First-principles data

| Compound | Symmetry | System | Method | Total (electronic + ionic) dielectric constant | experiment |
|---|---|---|---|---|---|
| wurtzite AlP | P63mc | -1.5% biaxial strain in the (0001) plane | DFT (LDA) | 11 | unstrained AlP (F-43m): static permittivity 9.83 |